{"compound": "a single Rh adatom at a B step (with a triangular microfacet), with Mn in every second site of its edge, of Rh(111)", "method": "transition-state theory on r²SCAN+rVV10 with PBEsol's prefactor", "remark": "this method missed its lab check on barriers; the adatom is metastable, as it's lower once it enters or rearranges the surface; the added element's arrangement is assumed", "terrace diffusion hop rate per path at 25 °C [s⁻¹]": 6.6e+08, "terrace diffusion hop rate per path at 100 °C [s⁻¹]": 3.4e+09, "terrace diffusion hop rate per path at 250 °C [s⁻¹]": 2.2e+10, "terrace diffusion hop rate per path at 400 °C [s⁻¹]": 6.1e+10}